Calculated properties

[r2SCAN meta-GGA] Pd2F5 in C2/c (remark: has imaginary modes; without LO-TO splitting): highest zone-center phonon = 473 cm-1
[r2SCAN with spin–orbit coupling] Ba2Ca2BiSbS in I4mm, electron carriers (remark: The undoped crystal's own electrons and holes change the coefficient by 10 μV/K or more up to 10¹⁸ per cm³ at 600 K and up to 10¹⁹ at 900 K, and the second set's often at heavier doping and lower temperature too. Those values hang on the gap, and on giving electrons and holes the same relaxation time. r2SCAN usually makes a gap too narrow. HSE06 gives these bands a gap of 0.56 eV): highest power factor over relaxation time (300 K) = 2.7 ×10¹⁰ W/(m K² s), highest power factor over relaxation time (600 K) = 7.3 ×10¹⁰ W/(m K² s), highest power factor over relaxation time (900 K) = 15 ×10¹⁰ W/(m K² s)
[r2SCAN meta-GGA] CaZrN2 in R-3m: electron Frohlich coupling = 0.856, electron polaron binding = 61 meV, electron polaron mass = 0.37 m_e, hole Frohlich coupling = 1.03, hole polaron binding = 74 meV, hole polaron mass = 0.63 m_e
[r2SCAN with spin–orbit coupling] Sr2Ca2Bi2O in I4/mmm, electrons (remark: The undoped crystal's own electrons and holes change the coefficient by 10 μV/K or more up to 10¹⁸ per cm³ at 900 K, and the second set's often at heavier doping and lower temperature too. Those values hang on the gap, and on giving electrons and holes the same relaxation time. r2SCAN usually makes a gap too narrow. HSE06 gives these bands a gap of 0.76 eV): highest power factor over relaxation time (with a coefficient of at least 100 microvolt per K, 600 K) = 6.8 ×10¹⁰ W/(m K² s), highest power factor over relaxation time (with a coefficient of at least 100 microvolt per K, 900 K) = 14 ×10¹⁰ W/(m K² s)
[HSE06 with spin–orbit coupling] RbGaH2AsO4F3 in C2/c, p-type conduction (remark: The holes are so heavy that they may hop rather than move in bands, which the calculation assumes): highest power factor over relaxation time (300 K) = 5.9 ×10¹⁰ W/(m K² s), highest power factor over relaxation time (600 K) = 6.1 ×10¹⁰ W/(m K² s), highest power factor over relaxation time (900 K) = 5.9 ×10¹⁰ W/(m K² s)
[r2SCAN meta-GGA] RuPS in P21/c, at T = 600 K: lattice thermal conductivity within one 100 nm grain (a) = 11 W/(m K), lattice thermal conductivity within one 100 nm grain (b) = 11 W/(m K), lattice thermal conductivity within one 100 nm grain (c) = 12 W/(m K)
[HSE06 with spin–orbit coupling] Ag3CrO4F in P-43m, electrons: Seebeck coefficient at 900 K (doping 1e+18 per cm³) = -824 μV/K, Seebeck coefficient at 900 K (doping 1e+19 per cm³) = -626 μV/K, Seebeck coefficient at 900 K (doping 1e+20 per cm³) = -428 μV/K, Seebeck coefficient at 900 K (doping 1e+21 per cm³) = -237 μV/K
[r2SCAN meta-GGA] Ca3Sc2(SeO3)6 in R-3c, at T = 600 K: frequency below which heat is carried in 100 nm grains (50%) = 46 cm-1, frequency below which heat is carried in 100 nm grains (90%) = 133 cm-1